DFT results

At the GGA-PBEsol level, a (11-20) slab of lithium aluminum sulfide LiAlS2 (R3m, no. 160) (5.6 Å slab) shows a mean nearest-neighbour (NN) spacing of 2.229 angstrom, a film thickness (nucleus to nucleus) of 4.457 angstrom and a shortest interatomic distance d_min of 2.115 angstrom.
According to GGA-PBEsol, tin on the antimony site in Na3SbSeS3 (R3m, no. 160) (1/4 substitution) (remark: doubtful: it includes the strain energy of another functional's geometry) has an energy of substitution of 0.26 eV.